HSE06 hybrid DFT predicts that CdSiAsP (I212121) (remark: doubtful: it includes the strain energy of another functional's geometry) has an energy of mixing ΔE_mix (reference states: CdSiP2 and CdSiAs2, both in space group I-42d) of 6.831 meV atom⁻¹.